Calculated properties

β-silicon nitride (space group P6<sub>3</sub>/m), tantalum at an interstitial site, total magnetic moment 1 μB for q = 0 and 0 μB for q = -1, metastable configuration at q = -1
functional: DD-r2SCAN
remark: one charge is never the lowest (negative U)
ΔQ in the one-dimensional configuration coordinate diagram (0/-1): 0.74 amu^½ Å
ΔR<sub>max</sub> between charge states 0 and -1: 0.05 Å